Formula; Theory; Remark; Migration barrier [eV]; Trap's binding energy [eV]
H in Mo–50 ppm Ti at 141 °C and −1.5 GPa; GGA-PBE; positive pressure is hydrostatic tension; 0.120; 0.208